Calculated properties

| crystal | space group | functional | result | experiment |
|---|---|---|---|---|
| InSc2Zr | P4/mmm | SOGGA | V/N 22 Å³/atom | - |
| UCu3O4 | I4/mmm, tetragonal | PBEsol | ΔEf -1.3 eV per atom | - |
| AuCu | P-6m2 | r²SCAN | a-axis length 2.837 angstrom; length of lattice vector c 4.275 angstrom; density 14.52 g/cc; ⟨dNN⟩ 2.693 angstrom | AuCu (tetra-auricupride, P4/mmm): density = 15.03 g/cm³ |
| ZrLu2N3 | P-3m1, trigonal | SOGGA11 | N(E) within ~0.4 eV of EF 0.176 states/eV per atom | - |